At the LDA level, WTa3Te8 in No. 187 (8 GPa) shows a DOS within ~0.4 eV of E_F of 0.607 states/eV per atom.